{"compound": "tungsten replacing aluminum at a Σ9 (221)/[1-10] symmetrical tilt grain boundary in RuAl with the CsCl structure", "system": "solute coverage 1.25 atoms/nm²", "method": "DFT-PBEsol", "remark": "not checked against measurements; the solute's site lies off the boundary plane", "E_seg at the most stable site vs. the same site type in bulk RuAl (negative if bound) [eV]": 0.33}